HSE predicts that the (11-20) facet of rhombohedral Mn$_2$AuC (space group R-3m) (7.2 Å film) (remark: doubtful) has a work function of 4.05 eV.

GGA-PBEsol gives the (10-11) facet of rhombohedral ScInO (space group R-3m) (8.9 Å film) a work function of 3.61 eV.